Simulation summary

| formula | case | method | remark | result |
|---|---|---|---|---|
| gas-phase reaction ZnI2 + H2S → ZnI(SH) + HI | - | r2SCAN-D4//PBE0-D3(BJ) | not checked against measurements; the saddle lies below the separated products; the barrier from the reactants' complex may be much higher | single-step enthalpy barrier at 298 K from separated reactants 36.4 kJ mol⁻¹ |
| the gas-phase ligand exchange TiBr4 + SiH2Cl2 → TiBr3Cl + SiH2BrCl | - | r2SCAN-D4//ωB97X-D3(BJ) | not checked against measurements | activation enthalpy ΔH‡ at 298 K for the singlet pathway from isolated reactants 101.6 kJ mol⁻¹ |
| gas-phase reaction Al(NEt2)3 + H2S → Al(NEt2)2(SH) + HNEt2 | - | ωB97M(2)//PBE0-D3(BJ) | not checked against measurements; the reactants first form a complex; the barrier from the reactants' complex may be much higher | single-step enthalpy barrier at 298 K from separated reactants -10.2 kJ mol⁻¹ |
| gas-phase reaction Al(CH3CH(CH2)CH3)2(MeCp) → AlH(CH3CH(CH2)CH3)(MeCp) + CH3C(CH2)CH3 | - | RPBE//PBE0-D3(BJ) | the same calculation in ωB97M-V missed its lab check on main-group barriers | transition-state enthalpy relative to reactants at 298 K, one step 117.6 kJ mol⁻¹ |
| Nb(CH3)3Cl2 + SiH2Cl2 → Nb(CH3)2Cl3 + SiH2ClCH3 (gas-phase ligand exchange) | - | r2SCAN-D4//ωB97X-D3(BJ) | not checked against measurements | activation enthalpy ΔH‡ at 298 K for the singlet pathway from isolated reactants 141.1 kJ mol⁻¹ |
| gas-phase reaction SiCl(CH3)3 + SiH(NH2)3 → SiH(CH3)3 + SiCl(NH2)3 | second reactant: a molecular model of a hydride on nitride; surface modeled: silicon nitride | r2SCAN-D4//ωB97X-D3(BJ) | not checked against measurements | activation enthalpy ΔH‡ at 298 K for the singlet pathway from isolated reactants 133.4 kJ mol⁻¹ |
| gas-phase reaction Hf(MeCp)2(CH3)2 + SiH3OH → Hf(OSiH3)(MeCp)(CH3)2 + MeCpH | second reactant: a molecular model of a lone silanol, in its smallest model; surface modeled: silica; MeCpH: 1-methylcyclopentadiene | PW6B95-D3(BJ)//ωB97X-D3(BJ) | not checked against measurements; part of the path wasn't followed, so the barrier may be higher | activation enthalpy ΔH‡ at 298 K for the singlet pathway from isolated reactants 67.7 kJ mol⁻¹ |
| gas-phase reaction PH2(nPr) → PH3 + propene | - | r2SCAN-D4//PBE0-D3(BJ) | not checked against measurements | HTS − H_reactants at 298 K, single step 265.3 kJ mol⁻¹ |